At the hybrid DFT (HSE06) level, the point defect C_Si in sinoite (disilicon dinitride oxide) (remark: this charge state isn't settled) shows a distance between C and its nearest neighbor N in the -4 charge state of 1.50 Å and an off-center displacement of C (charge state -4) of 1.33 Å.